First-principles data

Calculations on ordered Sc0.5In0.5N (No. 141) (-0.75% (001) biaxial strain) with DFT-r2SCAN yield a strain-induced change in total energy of 1.572 meV/atom and an average in-plane stress (tensile positive) of -2.554 GPa. Calculations on tungsten trioxide (No. 14) (strained +3.6% in shear between [001] and [010]) with DFT-PBEsol yield a strain-induced change in total energy of 2.110 meV/atom and a σ_shear of 1.398 GPa. Calculations on InGa2BP4 (R3m) (+1% biaxial strain in the (0001) plane, other dimensions held) with DFT (LDA) yield a strain-induced change in total energy of 2.437 meV/atom and an average in-plane stress (tensile positive) of 2.025 GPa. Calculations on Ag1 Al2 C2 Cl8 Cu1 O2 (No. 1) (under uniaxial strain of -0.75% in the [010] direction) with rVV10 yield a strain-induced change in total energy of 0.125 meV/atom and a tension-positive uniaxial stress of -0.228 GPa. Calculations on rock-salt SrO (Fm-3m) (-2.4% uniaxial strain along [111]) with rev-vdW-DF2 yield a strain-induced change in total energy of 4.280 meV/atom and a tension-positive uniaxial stress of -3.182 GPa. With DFT-r2SCAN, we obtain for Ag2ZnSnS4 (I-42m) (+1% biaxial strain in the (110) plane, other dimensions held) a strain-induced change in total energy of 2.028 meV/atom and an average in-plane stress (tensile positive) of 1.387 GPa. Calculations on As1 Cd1 Ge2 Mg1 P3 (No. 1) (under uniaxial strain of +4.5% in the [010] direction) with PET-OMAD-S (machine-learned potential) yield a strain-induced change in total energy of 8.592 meV/atom and a tension-positive uniaxial stress of 2.795 GPa. With PBEsol+U, we obtain for cubic zinc telluride (strained +4.5% in shear between [001] and [110]) a strain-induced change in total energy of 5.624 meV/atom and a σ_shear of 1.424 GPa. With DFT-r2SCAN, we obtain for sodium metaborate (No. 36) (under uniaxial strain of +3% in the [010] direction) a strain-induced change in total energy of 2.270 meV/atom and a tension-positive uniaxial stress of 2.069 GPa. With DFT-HSE06, we obtain for Cu2 In4 Ni1 (No. 166) (+3% (0001) biaxial strain) (remark: doubtful) a strain-induced change in total energy of 9.775 meV/atom. With BEEF-vdW, we obtain for Bi1 Mg1 O3 (No. 148) (-1% (10-10) biaxial strain) a strain-induced change in total energy of 2.111 meV/atom and an average in-plane stress (tensile positive) of -2.165 GPa. Calculations on body-centered tetragonal indium (uniaxial strain ∥ [001]: +2%, transverse dimensions constant) with DFT-PBEsol (remark: doubtful: the k-mesh, or the interpolation on it, may be too coarse) yield a strain-induced change in total energy of 1.686 meV/atom and a tension-positive uniaxial stress of 0.910 GPa. With DFT-PBEsol, we obtain for InGaAl2P2Sb2 (P2) (+2.4% biaxial strain in the (001) plane) a strain-induced change in total energy of 8.003 meV/atom and an average in-plane stress (tensile positive) of 2.036 GPa. With N12, we obtain for Cd1 Hg1 Se1 Te1 (No. 6) (under uniaxial strain of +0.8% in the [001] direction) a strain-induced change in total energy of 0.186 meV/atom and a tension-positive uniaxial stress of 0.319 GPa. Calculations on B3 aluminum phosphide (+1% (110) biaxial strain) with DFT-PBEsol yield a strain-induced change in total energy of 2.200 meV/atom and an average in-plane stress (tensile positive) of 1.728 GPa. With PET-OMAD-S (machine-learned potential), we obtain for In1 N1 Zr2 (No. 194) (under biaxial strain of +2% in the (11-20) plane, other dimensions fixed) a strain-induced change in total energy of 11.77 meV/atom and an average in-plane stress (tensile positive) of 5.386 GPa. Calculations on F2 Te1 Th1 (No. 59) (under uniaxial strain of -0.8% in the [001] direction) with Hartree-Fock yield a strain-induced change in total energy of 0.427 meV/atom and a tension-positive uniaxial stress of -0.815 GPa. With DFT-r2SCAN, we obtain for K2NiF4-type dicalcium silicate (No. 139) (+2% (100) biaxial strain) a strain-induced change in total energy of 8.473 meV/atom and an average in-plane stress (tensile positive) of 6.193 GPa. With PBEsol0, we obtain for Pb2Sn2SeTe3 (R3m) (+0.5% biaxial strain in the (0001) plane) a strain-induced change in total energy of 0.327 meV/atom and an average in-plane stress (tensile positive) of 0.302 GPa. Calculations on MgLaCuP2 (P3m1) (-0.8% biaxial strain in the (11-20) plane) with DFT-r2SCAN yield a strain-induced change in total energy of 1.379 meV/atom and an average in-plane stress (tensile positive) of -1.351 GPa. Calculations on Ag1 In1 Mg2 Se4 (No. 121) (under biaxial strain of +1.5% in the (100) plane, other dimensions fixed) with DFT-PBEsol yield a strain-induced change in total energy of 3.784 meV/atom and an average in-plane stress (tensile positive) of 1.468 GPa. Calculations on Be1 S2 Se2 Zn3 (No. 35) (+0.5% (001) biaxial strain) with PET-OMat-S (machine-learned potential) yield a strain-induced change in total energy of 0.304 meV/atom and an average in-plane stress (tensile positive) of 0.474 GPa. With MACE-MPA-0 (machine-learned potential), we obtain for ordered Mg0.5Zn0.5Se (No. 156) (uniaxial strain ∥ [0001]: -3%, transverse dimensions constant) a strain-induced change in total energy of 6.222 meV/atom and a tension-positive uniaxial stress of -2.594 GPa. Calculations on ordered Ba0.25Ca0.75S (No. 65) (strained +3% in shear between [001] and [100]) with DFT-PBEsol yield a strain-induced change in total energy of 3.584 meV/atom and a σ_shear of 1.551 GPa.